DFT results

PBE+U gives tetragonal Bi2 Ga1 Gd1 (I-42d) a unit-cell parameter a of 4.498 Å and a c lattice constant of 45.15 Å. r²SCAN predicts that monoclinic C1 K4 Mo1 O6 (C2) has an E_form of -1.77 eV per atom. HSEsol gives trigonal Ge1 Sb3 Sc1 Te7 (P3m1) a calculated minimum vertical band gap of 0.638 eV. GGA-PBE predicts that a 2D slab of S1 Se1 Zr1 (keeping the SnSSe lattice) has an electron affinity χ of 5.30 eV. GGA-PBEsol predicts that trigonal C1 Ge1 Pb1 Sn1 (P3m1) has a unit-cell parameter a of 3.987 Å, a c lattice constant of 6.735 Å, a crystal density of 7.354 g/cm3, a mean nearest-neighbour (NN) spacing of 2.337 Å, a minimum first-shell distance around Ge of 2.567 Å and a longest Ge bond length in the first coordination shell of 2.733 Å. PET-OMAD-S (machine-learned potential) gives tetragonal Bi1 S1 Sb1 Zn1 (P4/nmm) (under 3 GPa) an average volume per atom of 22.1 Å³/atom. PET-MAD-S 1.6 (machine-learned potential) predicts that hexagonal Li2 Pd1 (P6/mmm) has a lowest q = 0 optical phonon frequency ν_opt (minus sign if imaginary) of -127.0 cm^-1. GGA-PBEsol gives tetragonal Ba2 S1 Se1 (P4/mmm) (under biaxial strain of +2.4% in the (001) plane) a lattice strain perpendicular to the (001) planes of -0.695 %.